Simulation summary

| compound | case | method | remark | result |
|---|---|---|---|---|
| non-crystalline SiOCN with 11 atom % H (represented by Si₄₀O₄₀N₁₈C₁₀H₁₄) | one NO molecule, single-cell bottleneck, center-to-nearest-atom distance 1.88 Å in the pristine glass, closest approach 2.02 Å between N and H, evaluated at the transition state | r²SCAN+rVV10 | the glass is a bond-switching model; the search can miss sites where the gas takes an electron or reacts; the gas only turns or shifts at the saddle | harmonic wavenumber ν̃ of the highest-frequency guest mode in a rigid glass matrix 1940 cm⁻¹; 2nd highest harmonic frequency of the guest (host atoms fixed) 230 cm⁻¹; 3rd highest guest harmonic frequency in the frozen-host approximation 210 cm⁻¹; ω_harm of the guest (4th highest mode, fixed host) 150 cm⁻¹; ω_harm of the guest (5th highest mode, fixed host) 110 cm⁻¹ |
| densified vitreous SiO₂ | one HCl molecule, at the saddle point of the hop through one cell's limiting aperture, a ring window of 7 Si and 7 O atoms, centered 1.89 Å from the closest atom of the undeformed glass, nearest contact H–O 1.53 Å | r²SCAN+rVV10 | the glass is a bond-switching model; for the intact gas, which may also react with the glass | harmonic wavenumber ν̃ of the highest-frequency guest mode in a rigid glass matrix 2420 cm⁻¹; 2nd highest harmonic frequency of the guest (host atoms fixed) 830 cm⁻¹; 3rd highest guest harmonic frequency in the frozen-host approximation 540 cm⁻¹; ω_harm of the guest (4th highest mode, fixed host) 310 cm⁻¹; ω_harm of the guest (5th highest mode, fixed host) 230 cm⁻¹ |
| amorphous Si4O5N2 | one He atom, at one cell's lowest site, centred 2.94 Å from the nearest atom of the undisturbed glass, closest contact He to O 2.94 Å, at rest | r²SCAN+rVV10 | a learned potential made the glass | harmonic wavenumber ν̃ of the highest-frequency guest mode in a rigid glass matrix 130 cm⁻¹; 2nd highest harmonic frequency of the guest (host atoms fixed) 80 cm⁻¹ |
| low-k organosilicate glass (SiCOH) with a 2:3 CH3:Si ratio (Si₂₇C₁₈O₄₅H₅₄ supercell) | one CH4 molecule, at rest in the lowest-energy site of one cell, centered 3.05 Å from the nearest atom of the pristine glass, shortest H–H contact 2.53 Å | r²SCAN+rVV10 | the glass is a bond-switching model | ω_harm of the guest (13th highest mode, fixed host) 130 cm⁻¹ |
| hydrogenated a-SiC containing 42 atom % H (Si₄₀C₄₄H₆₀ supercell) | one NH3 molecule, at one cell's bottleneck, in a ring of 9 Si and 9 C atoms, centred 1.17 Å from the nearest atom of the undisturbed glass, closest contact H to H 1.51 Å, at the transition state | r²SCAN+rVV10 | the glass is a bond-switching model; a lower path may be missing | harmonic wavenumber ν̃ of the highest-frequency guest mode in a rigid glass matrix 3580 cm⁻¹; 2nd highest harmonic frequency of the guest (host atoms fixed) 3550 cm⁻¹; 3rd highest guest harmonic frequency in the frozen-host approximation 3450 cm⁻¹; ω_harm of the guest (4th highest mode, fixed host) 1620 cm⁻¹; ω_harm of the guest (5th highest mode, fixed host) 1600 cm⁻¹; ω_harm of the guest (6th highest mode, fixed host) 1160 cm⁻¹ |